Computed values

monoclinic Hf0.5Zr0.5O2 (P21/c) alloyed with Ti at 6.25% of the metal sites, epitaxially strained to the (001) plane of the polar phase at -3% biaxial strain, in its own lowest-energy orientation, single Hf15Zr15Ti2O64 SQS by DFT (LDA) (remark: not checked against measurements) -> energy relative to the polar Pca21 film -40.1 meV per formula unit
Ge-doped antipolar orthorhombic Pbca Hf0.5Zr0.5O2 with 6.25% of the cation sites occupied by Ge, epitaxially strained to the (001) plane of the polar phase at 0% biaxial strain, in its own lowest-energy orientation, single Hf15Zr15Ge2O64 SQS by HSE06 on r²SCAN+rVV10 geometries (remark: not checked against measurements) -> energy relative to the polar Pca21 film 29.7 meV per formula unit
Pca2₁ ZrO2 with 3.12% Mg on cation sites, compensated by vacancies on 1.56% of O sites, epitaxially strained to the (001) plane of the polar phase at 0% biaxial strain, in its own lowest-energy orientation, single Zr31MgO63 SQS by r²SCAN+rVV10 (remark: not checked against measurements) -> energy relative to the polar Pca21 film 0.0 meV per formula unit
non-polar orthorhombic (Pbcn) HfO2, clamped to the polar phase's (101) plane at +1% biaxial strain, in its own lowest orientation by r²SCAN+rVV10 (remark: not checked against measurements) -> energy relative to the polar Pca21 film 76.4 meV per formula unit
Pca2₁ ZrO2 with 6.25% Sc on cation sites, compensated by vacancies on 1.56% of O sites, epitaxially strained to the (001) plane of the polar phase at -3% biaxial strain, in its own lowest-energy orientation, single Zr30Sc2O63 SQS by DFT (LDA) (remark: not checked against measurements) -> energy relative to the polar Pca21 film -61.8 meV per formula unit
Ce-substituted Pca2₁ ZrO2, 6.25% of cation sites, epitaxially strained to the (001) plane of the polar phase at +1% biaxial strain, in its own lowest-energy orientation, single Zr30Ce2O64 SQS by DFT (LDA) (remark: not checked against measurements) -> energy relative to the polar Pca21 film -3.6 meV per formula unit
polar orthorhombic (Pca21) HfO2 with Si on 6.25% of the cation sites, clamped to the polar phase's (111) plane at -1% biaxial strain, in its own lowest orientation, one quasi-random Hf30Si2O64 cell by HSE06 on r²SCAN+rVV10 geometries (remark: not checked against measurements) -> energy relative to the polar Pca21 film 0.0 meV per formula unit
Ce-substituted Pca2₁ Hf0.5Zr0.5O2, 6.25% of cation sites, epitaxially strained to the (001) plane of the polar phase at -2% biaxial strain, in its own lowest-energy orientation, single Hf15Zr15Ce2O64 SQS by DFT (r2SCAN) (remark: not checked against measurements) -> energy relative to the polar Pca21 film -22.7 meV per formula unit